Our DFT code (PBE, five facets) predicts that ordered fcc (L1_2) Ir3Nb at a degree of Nb richness of 0.46 has an average surface energy per unit area of 2.76 J m-2, a {100} area fraction of 14.4 %, a contribution of the dominant facets to the total surface area of 58.6 % and a work-function variation of 408 meV.
Our DFT code (PBE, five facets) gives TiRu (B2) for Ru richness = 0.02 an average surface energy per unit area of 1.85 J m-2, a contribution of the dominant facets to the total surface area of 64.2 % and a work-function variation of 143 meV.
VASP (PBEsol) gives TaMo (B2) for Mo richness = 0.15 an average surface energy per unit area of 2.90 J m-2, a work-function variation of 464 meV and an avg. surface stress of 1.72 N/m.